Computed values

compound, symmetry, functional, result
Ag3Sc3ZrTe8, "R-3m, No. 166", r2SCAN+rVV10, principal component of the electric field gradient at the silver site 0.56 ×10²¹ V/m²; η of the EFG at Ag 0.95; principal component of the electric field gradient at the scandium site -0.68 ×10²¹ V/m²; η of the EFG at Sc 0.03; unsigned quadrupole coupling constant (QCC) of Sc 3.60 MHz; highest ν_NQR(Sc) 0.772 MHz
AgHfTeO6, "C2/c, No. 15", r²SCAN, principal component of the electric field gradient at the tellurium site 6.62 ×10²¹ V/m²; η of the EFG at Te 0.05
FrK2TaPo4, "I-42m, No. 121", r2SCAN+rVV10, principal component of the electric field gradient at the francium site -17.4 ×10²¹ V/m²; η of the EFG at Fr 0.00; principal component of the electric field gradient at the potassium site -2.03 ×10²¹ V/m²; η of the EFG at K 0.32; unsigned quadrupole coupling constant (QCC) of K 2.96 MHz; highest ν_NQR(K) 1.51 MHz
BaTaRuAs2, "I-4m2, No. 119", r²SCAN, principal component of the electric field gradient at the arsenic site 9.29 ×10²¹ V/m²; η of the EFG at As 0.22; unsigned quadrupole coupling constant (QCC) of As 69.9 MHz; highest ν_NQR(As) 35.2 MHz
YPd4In2Ga, "R-3m, No. 166", r²SCAN, principal component of the electric field gradient at the gallium site -5.52 ×10²¹ V/m²; η of the EFG at Ga 0.00; unsigned quadrupole coupling constant (QCC) of Ga 22.8 MHz; highest ν_NQR(Ga) 11.4 MHz
double perovskite tricalcium tungstate, -, r²SCAN, principal component of the electric field gradient at the tungsten site -5.64 ×10²¹ V/m²; η of the EFG at W 0.78
Ti6BeSb2, "P-62m, No. 189", r²SCAN, principal component of the electric field gradient at the beryllium site -0.20 ×10²¹ V/m²; η of the EFG at Be 0.00; unsigned quadrupole coupling constant (QCC) of Be 0.262 MHz; highest ν_NQR(Be) 0.131 MHz; principal component of the electric field gradient at the antimony site 6.93 ×10²¹ V/m²; η of the EFG at Sb 0.00
Pd8Zn2In, "Immm, No. 71", r²SCAN, principal component of the electric field gradient at the zinc site -1.35 ×10²¹ V/m²; η of the EFG at Zn 0.48; unsigned quadrupole coupling constant (QCC) of Zn 3.99 MHz; highest ν_NQR(Zn) 1.15 MHz; principal component of the electric field gradient at the indium site -2.19 ×10²¹ V/m²; η of the EFG at In 0.42
Nb6NiGa2, "P-62m, No. 189", r²SCAN, principal component of the electric field gradient at the nickel site 1.63 ×10²¹ V/m²; η of the EFG at Ni 0.00; unsigned quadrupole coupling constant (QCC) of Ni 6.37 MHz; highest ν_NQR(Ni) 3.18 MHz; principal component of the electric field gradient at the gallium site 5.70 ×10²¹ V/m²; η of the EFG at Ga 0.00
Cs2LiGaAs2, "Ibam, No. 72", r2SCAN+rVV10, principal component of the electric field gradient at the arsenic site -12.1 ×10²¹ V/m²; η of the EFG at As 0.24; unsigned quadrupole coupling constant (QCC) of As 91.3 MHz; highest ν_NQR(As) 46.1 MHz
Lu2MgS4, Fd-3m, r²SCAN, principal component of the electric field gradient at the lutetium site 0.64 ×10²¹ V/m²; η of the EFG at Lu 0.00; unsigned quadrupole coupling constant (QCC) of Lu 53.7 MHz; highest ν_NQR(Lu) 11.5 MHz; principal component of the electric field gradient at the magnesium site 0.00 ×10²¹ V/m²; principal component of the electric field gradient at the sulfur site 2.67 ×10²¹ V/m²
Na[B(OH)3][B3O3F2(OH)2], "P-1, No. 2", r²SCAN, principal component of the electric field gradient at the sodium site -0.54 ×10²¹ V/m²; η of the EFG at Na 0.87; unsigned quadrupole coupling constant (QCC) of Na 1.37 MHz; highest ν_NQR(Na) 0.766 MHz